{"compound": "nickel antimonide (Ni₃Sb)", "space_group": "Pm-3m, #221", "method": "MS-PBEl", "E_form [eV atom⁻¹]": -0.16, "measured": "Ni3Sb (δ, Pmmn): formation enthalpy -75.3 kJ/mol"}